| Compound | Symmetry | Method | Result |
|---|---|---|---|
| HoB2C2 | P4/mbm | r2SCAN | interband ε2 (3 eV) 4.3; interband ε2 (5 eV) 4.7 |
| Sc3TaRu4 | I4/mmm | r2SCAN | mean Bader charge (Sc) 1.50 e; mean Bader charge (Ta) 1.15 e; mean Bader charge (Ru) -1.42 e |
| monoclinic Ca₃Ge₃Zn | No. 12 | r2SCAN | permittivity at 633 nm (ε1) 18; permittivity at 633 nm (ε2) 16 |
| monoclinic B₂GdNa₃O₆ | No. 14 | r2SCAN | electrons per atom (filled shells, Gd 5d) 1.2; band centre from the valence band top (filled shells, Gd 5d) -2.93 eV; electrons per atom (filled shells, Gd 4f) 7.1; band centre from the valence band top (filled shells, Gd 4f) -2.37 eV; electrons per atom (filled shells, B 2p) 1.1; band centre from the valence band top (filled shells, B 2p) -4.08 eV |
| orthorhombic RhYZr₂ | No. 71 | r2SCAN | field gradient Vzz (Y) 5.73 ×10²¹ V/m²; field gradient's asymmetry (Y) 0.98; field gradient Vzz (Zr) 7.56 ×10²¹ V/m²; field gradient's asymmetry (Zr) 0.76; quadrupole coupling size (Zr) 32.2 MHz; highest NQR line (Zr) 8.86 MHz |
| monoclinic Pd₄PtTa₂ | No. 12 | r2SCAN | volume 15.5 Å³/atom |
| orthorhombic Cr₅GeRh₆ | No. 71 | r2SCAN | states at the Fermi level 0.74 per eV per atom |
| LaCrPoO6 | P-31c | r2SCAN | sizes of spin moments (with spin-orbit coupling, Cr) 2.15 μB |